Calculated properties

compound & symmetry & case & experimental value & method & remark & result \\
\hline
lithium metagermanate (Li$_2$GeO$_3$) & Cc, monoclinic & - & - & r²SCAN & - & average first-shell bond length around the Li site 1.920 Å \\
Cu$_3$LiNa$_2$C$_6$ & R32, rhombohedral & in the Na$_2$LiAu$_3$C$_6$ lattice & - & PBEsol & doubtful & harmonic average of the effective mass of holes over crystal directions 1.787 mₑ \\
C5H5Cl3Ti & P21/m & at 1 GPa & - & DD-RSH-CAM & - & computed minimum vertical band gap 5.456 eV \\
Rh$_7$Nb & Fm-3m, cubic & - & - & GFN1-xTB (tight binding) & - & frequency of the lowest Γ-point optical mode (negative values denote imaginary frequencies) 103.7 cm^-1 \\
Zn$_4$MgS$_3$Se$_2$ & Imm2, orthorhombic & - & - & PBEsol & - & computed band-gap energy 1.81 eV \\
ZnPd$_4$Sr$_2$Ge$_3$ & P-4m2, tetragonal & in the Sr$_2$Pd$_4$ZnSi$_3$ lattice & - & PBEsol & - & density of electronic states g(E) within roughly 0.2 eV on either side of the Fermi level 0.494 states/eV per atom \\
rocksalt tungsten carbide & - & - & WC (WC-type (Bh), P-6m2): bulk modulus = 384 GPa (given as compressive modulus) & r²SCAN & - & bulk elastic modulus 383 GPa \\
Sn$_3$Cu$_3$Ag$_4$Ni$_2$ & P3m1, trigonal & - & - & r²SCAN & - & density of electronic states g(E) within roughly 0.4 eV on either side of the Fermi level 0.367 states/eV per atom \\